Ni2In-type GaPtMn was studied in PBEsol, where its average phonon-limited current spin polarization equals 47 %, its largest phonon-limited transport spin polarisation along any direction equals 69 %, its absolute value of the average spin polarisation of the phonon-limited current equals 47 % and its ρ_ph(300 K) along the most conductive axis equals 12.56 μΩ cm.

Within PBEsol, Ni₄Mn (I4/m, No. 87) is found to have an average phonon-limited current spin polarization of 89 %, a largest phonon-limited transport spin polarisation along any direction of 91 %, an absolute value of the average spin polarisation of the phonon-limited current of 89 % and a ρ_ph(300 K) along the most conductive axis of 6.62 μΩ cm.

Within PBEsol, Al₄In₄Mn₄Y (I4/mmm, No. 139) is found to have an average phonon-limited current spin polarization of 47 %, a largest phonon-limited transport spin polarisation along any direction of 50 %, an absolute value of the average spin polarisation of the phonon-limited current of 47 % and a ρ_ph(300 K) along the most conductive axis of 32.54 μΩ cm.

Co₄Fe₅Ge (C2/m, No. 12) was studied in PBEsol, where its average phonon-limited current spin polarization equals 93 %, its largest phonon-limited transport spin polarisation along any direction equals 95 %, its absolute value of the average spin polarisation of the phonon-limited current equals 93 % and its ρ_ph(300 K) along the most conductive axis equals 6.95 μΩ cm.

Within PBEsol, Fe₅B₂ (Cmmm, No. 65) is found to have an average phonon-limited current spin polarization of 52 %, a largest phonon-limited transport spin polarisation along any direction of 62 %, an absolute value of the average spin polarisation of the phonon-limited current of 52 % and a ρ_ph(300 K) along the most conductive axis of 14.91 μΩ cm.

Within PBEsol, Pt₉Mn₇ (I4/mmm, No. 139) is found to have an average phonon-limited current spin polarization of 41 %, a largest phonon-limited transport spin polarisation along any direction of 45 %, an absolute value of the average spin polarisation of the phonon-limited current of 41 % and a ρ_ph(300 K) along the most conductive axis of 17.74 μΩ cm.